Calculated properties

| compound | system | method | remark | result |
|---|---|---|---|---|
| otherwise Cl-terminated Si(001)-(2×1) | reaction SiH2Cl2(g) → SiHCl2* + H* (dissociative adsorption) at the two atoms of one dimer (bare Si and bare Si), slab model with a 2.36 nm² lateral cell | HSE06-D3(BJ)//r2SCAN+rVV10 with a ωB97M-V cluster correction | not checked against measurements | adsorption energy prior to reaction, negative for binding -0.80 eV; E_rxn (product vs. separated reactants) -2.36 eV |
| non-crystalline SiO2 with 4.1 surface OH per nm² | reaction O-H* + SiMe3(OMe) → O-SiMe3* + MeOH (first ligand exchange), slab model with a 1.45 nm² lateral cell | rev-vdW-DF2//r2SCAN+rVV10 | not checked against measurements; one patch of a glass that a learned potential made | adsorption energy prior to reaction, negative for binding -0.98 eV; ΔE_rxn from the separated reactants to the separated products -0.43 eV; ΔE_rxn from the separated reactants to the adsorbed products, prior to desorption -0.76 eV; energy cost of desorbing the gaseous product from the surface 0.32 eV |